| crystal | symmetry | method | density of states N(E) averaged over approximately E_F ± 0.4 eV [states/eV per atom] |
|---|---|---|---|
| SnPbGe2 | P-4m2 | AM05 | 0.139 |